Al2B6N5P3 (#156), -4.5% biaxial strain in the (0001) plane by DFT-r2SCAN (remark: without LO-TO splitting) => highest zone-center phonon frequency 1084 cm⁻¹
SbNS2F6 (#12) by HSE06+D3(BJ) (remark: without LO-TO splitting) => highest zone-center phonon frequency 1576 cm⁻¹
Zr2Ge (I4/mcm) by PET-MAD-S 1.6 (machine-learned potential) (remark: without LO-TO splitting) => highest zone-center phonon frequency 240 cm⁻¹
W3Rh5 (#38), at 1.5 GPa by DFT-PBEsol (remark: without LO-TO splitting) => highest zone-center phonon frequency 251 cm⁻¹
MnAlGe (#62), on the lattice of MnAlSi by DFT-r2SCAN (remark: without LO-TO splitting) => highest zone-center phonon frequency 503 cm⁻¹
Ga7N5As2 (R3m) by PET-MAD-S 1.6 (machine-learned potential) (remark: without LO-TO splitting) => highest zone-center phonon frequency 715 cm⁻¹
Li2AgF3 (Immm) by DFT-PBEsol (remark: without LO-TO splitting) => highest zone-center phonon frequency 429 cm⁻¹
RbYO2 (#194) by PET-OMat-S (machine-learned potential) (remark: without LO-TO splitting) => highest zone-center phonon frequency 485 cm⁻¹